First-principles data

* FeCrO$_3$ in R3c, no. 161: r2SCAN volume 9.8 Å³ per atom
* Hf$_2$Ti$_3$Al in P$\bar{6}$m2, no. 187: r2SCAN density 7.78 g/cm³, energy above competing phases 105 meV/atom, cohesive energy 5.15 eV/atom, states at Fermi level 0.94 per eV per atom
* AlNbO4 in Cmcm: r²SCAN+rVV10 net moment 0.00 μB per atom
* Sc3TlC in Pm-3m: r2SCAN volume 18.7 Å³ per atom
* Co$_2$NiPd in I$\bar{4}$, no. 82: r2SCAN largest atomic moment 2.08 μB, magnetisation 1.20 T, size of the spin polarisation at Fermi level 72 %, lead of parallel spins over the best other order 90 meV per magnetic atom
* ThTeCl2 in Pnma: r2SCAN calculated band gap 1.96 eV
* RbCuO in Cmcm, no. 63: an optimally tuned hybrid (PBE-based, with a spin-orbit correction) calculated excess of the least direct gap over the band gap, by the optimally tuned hybrid 0.05 eV
* Sc$_6$Zr$_2$Fe in I4/mmm, no. 139: PBEsol energy of formation -0.03 eV per atom